{"compound": "black elemental phosphorus", "method": "rVV10", "density of states within about 0.4 eV of the Fermi level [states/eV per atom]": 0.062, "shear modulus (Hill average) [GPa]": 18.41, "Young's modulus (Hill average) [GPa]": 46.72, "Poisson's ratio (Hill average)": 0.269, "experimental value": "Young's modulus = 46 GPa (black phosphorus, suspended few-layer flakes 4-30 nm thick, in high vacuum, AFM nanoindentation); P (plastic crystal phase): shear modulus = 1.8 GPa; P (white, I-43m): Poisson's ratio = 0.335"}